Computed values

compound & symmetry & method & result & experiment \\
\hline
Pd7SrClF15 & R3, No. 146 & r2SCAN0 & average volume per atom 13 A^3/atom & - \\
Al4Rh2V & I4/mmm, No. 139 & r2SCAN & max. atomic moment 2.11 μ_B; saturation magnetisation μ_0M_s 0.00 T; spin polarization ratio at the Fermi energy (absolute value) 0.00 %; energy of the lowest non-ferromagnetic order relative to the ferromagnetic state -244 meV per magnetic atom & - \\
Ba16Hf8S35 & C2 & HSE06 & calculated minimum direct energy gap 1.05 eV & - \\
W5Si3 & P4/nmm, No. 129 & r2SCAN & formation energy per atom -0.2 eV per atom & W5Si3 (I4/mcm): formation enthalpy -170 kJ/mol \\